Simulation summary

Q: What does HSE06 with spin–orbit coupling give for CB electrons in Bi2ZnTiO6 (bismuth zinc titanate) (#8)?
A: The (PF/τ)_max (300 K) is 3.0 ×10¹⁰ W/(m K² s).

Task: estimate the r2SCAN with spin–orbit coupling result for holes in NaGaCl4 (sodium tetrachlorogallate) (#19) (remark: The holes are so heavy that they may hop rather than move in bands, which the calculation assumes).
Answer: (PF/τ)_max (900 K) 7.8 ×10¹⁰ W/(m K² s)

Task: estimate the r2SCAN with spin–orbit coupling result for holes in Sc2GeO5 (#15) (remark: The holes are so heavy that they may hop rather than move in bands, which the calculation assumes).
Answer: (PF/τ)_max (600 K) 8.6 ×10¹⁰ W/(m K² s) and (PF/τ)_max (900 K) 9.5 ×10¹⁰ W/(m K² s)

Task: estimate the HSE06 with spin–orbit coupling result for holes in CdIn4P4S (R3m).
Answer: maximum PF/τ at 600 K with a Seebeck coefficient of at least 100 μV/K in magnitude 12 ×10¹⁰ W/(m K² s)

Task: estimate the r2SCAN with spin–orbit coupling result for holes in La2MgZnS5 (#36).
Answer: (PF/τ)_max (900 K) 28 ×10¹⁰ W/(m K² s)

Task: estimate the HSE06 with spin–orbit coupling result for holes in Ta3AlC2 (#194).
Answer: (PF/τ)_max (300 K) 12 ×10¹⁰ W/(m K² s), (PF/τ)_max (600 K) 32 ×10¹⁰ W/(m K² s) and (PF/τ)_max (900 K) 41 ×10¹⁰ W/(m K² s)

Task: estimate the HSE06 with spin–orbit coupling result for CB electrons in WMo2Te2Se4 (#156).
Answer: maximum PF/τ at 300 K with a Seebeck coefficient of at least 100 μV/K in magnitude 2.3 ×10¹⁰ W/(m K² s) and maximum PF/τ at 600 K with a Seebeck coefficient of at least 100 μV/K in magnitude 11 ×10¹⁰ W/(m K² s)

Q: What does r2SCAN with spin–orbit coupling give for holes in SrIn2N2 (#194) (remark: The undoped crystal's own electrons and holes change the coefficient by 10 μV/K or more up to 10¹⁹ per cm³ at 900 K, and the second set's often at heavier doping and lower temperature too. Those values hang on the gap, and on giving electrons and holes the same relaxation time. r2SCAN usually makes a gap too narrow. HSE06 gives these bands a gap of 1.12 eV)?
A: The (PF/τ)_max (900 K) is 32 ×10¹⁰ W/(m K² s).

Q: What does HSE06 with spin–orbit coupling give for holes in KCuO (I4/mmm)?
A: The (PF/τ)_max (300 K) is 9.5 ×10¹⁰ W/(m K² s), the (PF/τ)_max (600 K) is 17 ×10¹⁰ W/(m K² s) and the (PF/τ)_max (900 K) is 19 ×10¹⁰ W/(m K² s).

Q: What does r2SCAN with spin–orbit coupling give for holes in monoclinic Y4Al2O9 (remark: The holes are so heavy that they may hop rather than move in bands, which the calculation assumes)?
A: The (PF/τ)_max (300 K) is 8.6 ×10¹⁰ W/(m K² s), the (PF/τ)_max (600 K) is 9.1 ×10¹⁰ W/(m K² s) and the (PF/τ)_max (900 K) is 8.6 ×10¹⁰ W/(m K² s).

Q: What does HSE06 with spin–orbit coupling give for CB electrons in CaMgTe2 (#166)?
A: The maximum PF/τ at 300 K with a Seebeck coefficient of at least 100 μV/K in magnitude is 8.0 ×10¹⁰ W/(m K² s) and the maximum PF/τ at 600 K with a Seebeck coefficient of at least 100 μV/K in magnitude is 46 ×10¹⁰ W/(m K² s).

Q: What does r2SCAN with spin–orbit coupling give for holes in Sn2Sb2Te4S (#164) (remark: The undoped crystal's own electrons and holes change the coefficient by 10 μV/K or more up to 10¹⁸ per cm³ at 300 K, up to 10¹⁹ at 600 K and up to 10²⁰ at 900 K, and the second set's often at heavier doping and lower temperature too. Those values hang on the gap, and on giving electrons and holes the same relaxation time. r2SCAN usually makes a gap too narrow. HSE06 gives these bands a gap of 0.11 eV)?
A: The maximum PF/τ at 300 K with a Seebeck coefficient of at least 100 μV/K in magnitude is 19 ×10¹⁰ W/(m K² s).